Simulation summary

Cu₂Ga₂Te₃Se [C2]; r2SCAN+rVV10; E(VB) − E(VB−1) 0.01 eV
CuInCl₄ [I4̄]; r2SCAN+rVV10; E(VB) − E(VB−1) 0.00 eV